First-principles data

With RPBE on rescaled rev-vdW-DF2 geometries, we obtain for subsurface interstitial H in the TiN(100) slab (areal hydrogen concentration 1.4 nm⁻², lowest-energy configuration with the atom in the first 2.15 Å below the surface) (remark: the same calculation in rev-vdW-DF2 missed its lab check on pure metals) an absorption energy per H atom with respect to H$_2$ gas (negative when exothermic) of 2.03 eV.

With r2SCAN+rVV10 on rescaled rev-vdW-DF2 geometries, we obtain for subsurface interstitial B beneath the ferromagnetic Ni(100) surface (areal boron concentration 1.8 nm⁻², lowest-energy configuration with the atom in the first 2.15 Å below the surface) (remark: the same calculation in rev-vdW-DF2 missed its lab check on pure metals; a host atom moved far off its site) an absorption energy of B relative to BH$_3$(g) − 3/2 H$_2$(g) (negative = exothermic) of -1.39 eV and an energy relative to adsorbed B of 0.35 eV.

Calculations on Si-terminated hexagonal MoSi$_2$(10$\bar{1}$1) slab with B in a subsurface interstitial position (1.4 B atoms/nm², lowest-energy site 2.15–4.3 Å below the surface) with r2SCAN+rVV10 on rescaled rev-vdW-DF2 geometries (remark: the same calculation in rev-vdW-DF2 missed its lab check on pure metals) yield an absorption energy of B relative to BH$_3$(g) − 3/2 H$_2$(g) (negative = exothermic) of 0.32 eV and an energy relative to adsorbed B of 1.25 eV.

With r2SCAN+rVV10 on rescaled rev-vdW-DF2 geometries, we obtain for F incorporated interstitially just under the mixed Co–Si termination of CoSi(100) (areal fluorine concentration 1.3 nm⁻², lowest-energy configuration with the atom in the first 2.15 Å below the surface) (remark: the same calculation in rev-vdW-DF2 missed its lab check on pure metals; the slab may have a lower magnetic state; the clean slab may be magnetic) a ΔE$_{abs}$ = E(host + F) + ½ E(H$_2$, gas) − E(host) − E(HF, gas) of 4.05 eV.

With rev-vdW-DF2, we obtain for Nb(110) with subsurface interstitial F (1.6 F atoms/nm², lowest-energy site 2.15–4.3 Å below the surface) (remark: this method missed its lab check on pure metals) a ΔE$_{abs}$ = E(host + F) + ½ E(H$_2$, gas) − E(host) − E(HF, gas) of 0.81 eV and an energy relative to adsorbed F of 2.85 eV.

Calculations on subsurface interstitial S under the Sc-terminated ScSi(010) surface (axes c < a < b, 1.7 S atoms/nm², most stable site up to 2.15 Å deep) with RPBE on rescaled rev-vdW-DF2 geometries (remark: the same calculation in rev-vdW-DF2 missed its lab check on pure metals; run without spin, though it may be magnetic; metastable, as a structure with a displaced host atom lies over 1 eV lower) yield a S absorption energy relative to H$_2$S(g) − H$_2$(g) (negative if exothermic) of 2.09 eV and an energy relative to adsorbed S of 3.87 eV.

Calculations on Ru(10$\bar{1}$1) with subsurface interstitial B (areal boron concentration 1.5 nm⁻², lowest-energy configuration with the atom in the first 2.15 Å below the surface) with BEEF-vdW on rescaled rev-vdW-DF2 geometries (remark: the same calculation in rev-vdW-DF2 missed its lab check on pure metals; a host atom moved far off its site) yield an absorption energy of B relative to BH$_3$(g) − 3/2 H$_2$(g) (negative = exothermic) of -0.67 eV and an energy relative to adsorbed B of 1.28 eV.

Calculations on O incorporated interstitially just under the mixed Co–Si termination of CoSi$_2$(110) (areal oxygen concentration 1.2 nm⁻², lowest-energy configuration with the atom in the first 2.15 Å below the surface) with rev-vdW-DF2 (remark: this method missed its lab check on pure metals) yield an O absorption energy relative to H$_2$O(g) − H$_2$(g) (negative if exothermic) of 1.30 eV and an energy relative to adsorbed O of 2.54 eV.

Calculations on subsurface interstitial S under the Si/Ti-terminated TiSi(210) surface (axes b < c < a, 1.0 S atoms/nm², most stable site up to 2.15 Å deep) with RPBE on rescaled rev-vdW-DF2 geometries (remark: the same calculation in rev-vdW-DF2 missed its lab check on pure metals; metastable, as a structure with a displaced host atom lies over 1 eV lower) yield a S absorption energy relative to H$_2$S(g) − H$_2$(g) (negative if exothermic) of 2.17 eV and an energy relative to adsorbed S of 3.74 eV.